crystal; space group; system; functional; remark; result
CaMgZn₂Ga; I-4m2; -; r2SCAN; -; E_form -0.29 eV atom⁻¹
C₃BrN; P2₁/m; -; PBEsol+D3; -; "shear modulus (VRH average) 11.61 GPa; Hill Young's modulus EH 29.83 GPa; ν (Hill average) 0.284"
BaSrCdF₆; Imm2; -; vdW-DF2; -; cell volume per atom 17.4 Å³ per atom
Sn₃NO₄F₃; R3; -; PET-OMAD-S (machine-learned potential); without LO-TO splitting; highest phonon wavenumber at q = 0 (without LO–TO splitting) 1319 1/cm
BaSrScSbO₆; Cm; -; HSE06; -; calculated bandgap energy 5.63 eV
HgZnPb2Bi4; I-4; -; r2SCAN+SOC; doubtful: it includes the strain energy of another functional's geometry; E_form 0.08 eV atom⁻¹
In₄Bi; P-3m1; -; PBEsol+D3; -; density of states within about 0.2 eV of the Fermi energy 0.438 states/eV per atom
V₂Au; C2/m; -; r2SCAN; -; calculated bandgap energy 0.00 eV
W₂NbAl; P4₂/mmc; -; HSE06; -; calculated bandgap energy 0.00 eV
TaAl2; Pmmn; -; optPBE-vdW; -; cell volume per atom 17.3 Å³ per atom
Mg₃SeTe₂; I-4m2; -; PBEsol; -; me* 0.19 m_e
RbSnInBr4Cl2; C2; -; HISS; doubtful: the cell and its end members may not have kept one structure; alloy formation enthalpy from the P312 parent compounds RbSnInCl₆ and RbSnInBr₆ 0.540 meV per atom
Al6P2As3Sb; P3m1; -; PBEsol; -; "elastic tensor component C13 36.71 GPa; elastic tensor component C33 148.4 GPa; elastic tensor component C44 30.10 GPa; ν (Hill average) 0.278; calculated Vickers hardness (empirical relation) 5.682 GPa; longitudinal acoustic velocity (polycrystalline average) 5.965 km/s"
AgSnGaF₆; P312; external pressure of 10 GPa; HSE06; -; calculated bandgap energy 3.58 eV
Pb4CdS5; R-3m; on the lattice of Pb4CdSe5; B1WC; -; calculated lowest direct bandgap 1.294 eV
CdGaAsO; R3m; -; MACE-MPA-0 (machine-learned potential); -; "elastic tensor component C44 10.84 GPa; ν (Hill average) 0.398; longitudinal acoustic velocity (polycrystalline average) 4.009 km/s; transverse wave speed cT in a polycrystalline solid 1.652 km/s; θD from elastic constants 204.6 K"
BaAuSi₃; I4mm; -; SevenNet-0 (machine-learned potential); -; lowest zone-center optical phonon frequency (negative if imaginary) 52.05 1/cm
ZnFeP₂O₇; P1; -; SevenNet-l3i5 (machine-learned potential); -; "shear modulus (VRH average) 36.03 GPa; Hill Young's modulus EH 92.15 GPa; highest Gamma-point phonon wavenumber of the calculated cell 1090 1/cm; ν (Hill average) 0.279; longitudinal acoustic velocity (polycrystalline average) 5.574 km/s; transverse wave speed cT in a polycrystalline solid 3.087 km/s"
bromosilane; Cmc2₁; external pressure of 3 GPa; HSE06+D3; -; lowest zone-center optical phonon frequency (negative if imaginary) 53.26 1/cm
Na₂LiTl₂Br₅; C2/m; -; HSE06; -; cell volume per atom 30.6 Å³ per atom
AlPbO₃; P-31m; -; HSE06; -; calculated bandgap energy 1.25 eV
KB₂NbO₆; R-3; -; N12; -; low-frequency dielectric constant 12.6
Fr₄Au₄Se₃S; Imm2; external pressure of 4.5 GPa; PBEsol; -; "mean electronic dielectric constant ε∞ 6.077; polarization-averaged long-wavelength refractive index 2.465"
RbSnP; R3m; -; PBEsol; doubtful; "mean electronic dielectric constant ε∞ 9.321; lattice thermal conductivity (κxx + κyy + κzz)/3 at room temperature 3.478 W/(m K); lattice thermal conductivity perpendicular to the c axis at room temperature 4.101 W/(m K); c-axis lattice thermal conductivity at room temperature 2.233 W/(m K); mean phonon thermal conductivity κph at room temperature, excluding phonon-isotope scattering 3.591 W/(m K); polarization-averaged long-wavelength refractive index 3.053"